DFT results

Ag1 H6 Ir1 Li2 (P-3m1) ((0001)-plane biaxial strain: +1%, cell clamped out of plane) was studied in HSEsol, where its theoretical lowest direct band-gap energy E<sub>dir</sub> equals 3.721 eV.
Within r2SCAN, K1 Np2 Te6 (Immm) (under biaxial strain of +1% in the (001) plane) is found to have a N(E) within ~0.2 eV of E<sub>F</sub> of 0.509 states/eV per atom, a spin polarization around the Fermi energy of 98.79 %, a largest single-site spin moment (m<sub>max</sub>) of 3.591 μ_B, a total energy per atom referenced to zero strain of 1.131 meV per atom and an average in-plane stress (tensile positive) of 0.528 GPa.
Within optB88-vdW, C<sub>8</sub>H<sub>10</sub>N<sub>2</sub> (P2<sub>1</sub>/c) (external pressure of 2 GPa) is found to have a harmonic mean of the directional hole effective masses of 1.508 m0.
Within HSE06+BSE, Mg2 O3 Sr1 (Immm) is found to have a real part of the complex refractive index at 589 nm with excitonic effects of 1.946.